DFT results

We ran RPBE ΔSCF on r2SCAN+rVV10 geometries on a surface Pd atom (bonded to 9 Pd, and to C of the adsorbate; 0.2 Å above the adsorbate-free surface's top heavy atom) beside the adsorbed product of the step AlMe3 → AlMe2* + Me* on pristine Pd(111) (adsorbed at a surface density of 0.95 × 10¹⁴ per cm²) (remark: its lab check passed, but had no case like this; the product may have lower forms) and found that its E_B(Pd 3d5/2) (E_F = 0, calibrated to one experimental line) is 335.79 eV and its Pd 3d5/2 BE shift from the substrate signal is 0.70 eV.